{"formula": "Pt₃P₂S₈", "sg": "#164", "xc": "r²SCAN", "CBM effective mass [m_e]": 1.11}
{"formula": "Sc₆TeO₁₂", "sg": "#148", "xc": "HSE06 with spin-orbit coupling where it matters, over all directions", "CBM effective mass [m_e]": 1.99}
{"formula": "Cu2ZnSiS4", "sg": "Pc", "xc": "r2SCAN, without spin-orbit coupling, over all directions", "CBM effective mass [m_e]": 0.25}
{"formula": "CdZn₄O₅", "sg": "#119", "xc": "r2SCAN, without spin-orbit coupling, over all directions", "CBM effective mass [m_e]": 0.16}
{"formula": "Rb₂Mo(O₂)₄", "sg": "#14", "xc": "r2SCAN+rVV10", "CBM effective mass [m_e]": 24.31}
{"formula": "AgAl3As2Te2", "sg": "P-4m2", "xc": "r2SCAN+rVV10, without spin-orbit coupling, over all directions", "CBM effective mass [m_e]": 0.42}
{"formula": "Cd₃BeSe₄", "sg": "#121", "xc": "r2SCAN+rVV10, without spin-orbit coupling, over all directions", "CBM effective mass [m_e]": 0.14}
{"formula": "BiBO₃", "sg": "#14", "xc": "HSE06 with spin-orbit coupling where it matters, over all directions", "CBM effective mass [m_e]": 3.66}
{"formula": "ZnAl2Se2S2", "sg": "C2", "xc": "r2SCAN, without spin-orbit coupling, over all directions", "CBM effective mass [m_e]": 0.31}
{"formula": "HfGe₂O₆", "sg": "#136", "xc": "HSE06 with spin-orbit coupling where it matters, over all directions", "CBM effective mass [m_e]": 0.38}
{"formula": "CaTaO₂N", "sg": "#26", "xc": "HSE06 with spin-orbit coupling where it matters, over all directions", "CBM effective mass [m_e]": 0.83}
{"formula": "cubic Mg₃N₂", "xc": "r2SCAN, without spin-orbit coupling, over all directions", "CBM effective mass [m_e]": 0.22}
{"formula": "BiCd₂O₂(AsO₄)", "sg": "#36", "xc": "r2SCAN+rVV10", "CBM effective mass [m_e]": 0.76}
{"formula": "luzonite-type Ga₃AlAs₄", "xc": "r2SCAN+rVV10, without spin-orbit coupling, over all directions", "CBM effective mass [m_e]": 0.12}
{"formula": "ilmenite CdTiO₃", "xc": "r²SCAN", "CBM effective mass [m_e]": 2.34}
{"formula": "Zn3BeSe4", "sg": "P-43m", "xc": "r²SCAN", "CBM effective mass [m_e]": 0.17}